| Formula | Space group | Case | measured | Method | Remark | Electron band mass [m_0] |
|---|---|---|---|---|---|---|
| Al2SeS | R3m, No. 160 | - | - | PBE+D3(BJ) | - | 0.49 |
| Al2YLaO6 | P4/mmm, No. 123 | at 20 GPa | - | DFT-PBEsol | - | 0.46 |
| SnSi6C7 | R3m, No. 160 | +2% biaxial strain parallel to (0001) | - | GFN1-xTB (tight binding) | - | 0.69 |
| tribarium tungstate (Ba3WO6) | R-3, No. 148 | - | - | DFT-r2SCAN | - | 1.04 |
| Al3Ga4InN8 | Cm, No. 8 | uniaxially strained by +2% along [001] | - | DFT-PBE | - | 0.19 |
| AlIn3Sc3N7 | Cm, No. 8 | - | - | DFT-PBE | - | 0.48 |
| SnWO5 | Pm | - | - | DFT (LDA) | doubtful: the gap is so narrow that the bands may be inverted | 0.41 |
| NaCl-type potassium bromide | - | at 1 GPa | KBr (Fm-3m) at ambient pressure: electron mass = 0.7 m_e (polaron mass, cyclotron resonance) | PBEsol+D3(BJ) | - | 0.36 |
| berlinite AlPO4 | P3221 | - | - | DFT-PBE | - | 0.51 |
| Ti3Mg2O8 | P63mc, No. 186 | lattice fixed to that of Mg2Zr3O8 | - | r2SCAN+rVV10 | - | 3.19 |
| ReW2NbS8 | Pmm2, No. 25 | +1.6% [001] uniaxial strain, lateral dimensions fixed | - | rev-vdW-DF2 | doubtful | 0.71 |
| Cu2InGaO4 | P-3m1 | +1% uniaxial strain along [0001] | - | DFT-PBE | - | 0.44 |
| In3Ru | P42/mnm, No. 136 | (001) plane strained biaxially by +3.6%, remaining dimensions unchanged | - | DFT-PBEsol | doubtful: the gap is so narrow that the bands may be inverted | 1.60 |
| Mo4SSe7 | P3m1 | -0.8% biaxial strain in the (0001) plane | - | PBE+D3(BJ) | - | 0.55 |
| elpasolite (dipotassium sodium hexafluoroaluminate) | - | +1% biaxial strain parallel to (111) | - | DFT-PBE | - | 0.54 |
| PbSi3O8 | Cmmm, No. 65 | - | - | DFT-PBE | - | 0.29 |
| lead metasilicate (PbSiO3) | Pm-3m, No. 221 | -1.6% biaxial strain parallel to (111) | - | PBE+SOC | - | 0.30 |
| ZnMgO2 | R-3m, No. 166 | - | - | DFT-PBEsol | - | 0.26 |
| InScLa2O6 | Fm-3m, No. 225 | - | - | DFT-PBEsol | - | 0.70 |
| MgCdZnO3 | P3m1 | -2% biaxial strain in the (11-20) plane | - | DFT-PBEsol | - | 0.21 |
| GeSi11 | P3m1, No. 156 | - | - | DFT (LDA) | - | 0.26 |
| BaKF3 | Pm-3m, No. 221 | - | - | PBEsol+D3(BJ) | - | 0.46 |
| Zn4S3Se | P3m1, No. 156 | uniaxially strained by -2% along [11-20] | - | DFT-PBEsol | - | 0.15 |
| In2MoO6 | P-31m | - | - | DFT-PBEsol | doubtful | 1.09 |